At the PBE+D3(BJ) level, a nanosheet of InS (indium(II) sulfide) (two monolayers stacked with a 180° twist, sulfur above indium) shows an electron affinity χ of 4.7 eV.

According to DFT-LDA, a nanosheet of HfSe$_{2}$ (hafnium(IV) selenide) (bilayer, one layer rotated by 180°, Se at the hollow site) has an electron affinity χ of 5.9 eV.

According to vdW-DF-cx, a nanosheet of MoTe$_{2}$ (molybdenum(IV) telluride) (bilayer, one layer rotated by 180°, Te at the hollow site) has an electron affinity χ of 3.9 eV.

According to PBE+D3(BJ), a sheet of WS2 (two layers, parallel, S over W) (remark: doubtful) has an electron affinity χ of 3.9 eV.

According to r²SCAN, a nanosheet of WSeTe (two monolayers stacked with a 180° twist, selenium above tellurium) (remark: doubtful) has an electron affinity χ of 3.2 eV.

At the HSEsol level, a nanosheet of Bi$_{2}$Te$_{3}$ (dibismuth tritelluride) (180°-twisted bilayer, Te-on-Te stacking) shows an electron affinity χ of 4.4 eV.

According to r2SCAN+D3(BJ), a nanosheet of GaSe (gallium monoselenide) (parallel bilayer, Se-on-Se stacking) has an electron affinity χ of 3.7 eV.